Within PBEsol+DMFT, D019 Fe$_{3}$Ga (space group No. 194) (+1% uniaxial strain along [0001]) is found to have a largest long-lived d-shell local moment in the paramagnetic state of 1.498 μB, a largest instantaneous d-shell magnetic moment of 2.199 μB and a quasi-particle mass in units of the bare band mass of 3.856.